Simulation summary

DFT (r2SCAN) run on Pt2Sc in #71 finished: magnetization M = 0.00 μB per atom
DFT (PBE) run on AlPt4 in #87 finished: average volume per atom = 15.3 Å^3/atom
DFT (r2SCAN) run on MgO4TcZn in #44 finished: calculated density = 5.53 g/cm³, cohesive energy = 5.03 eV/atom
DFT (r2SCAN) run on Cu2LiO2 in #12 finished: calculated density = 5.54 g/cm³, energy above the convex hull of competing phases = -19 meV/atom, cohesive energy = 4.11 eV/atom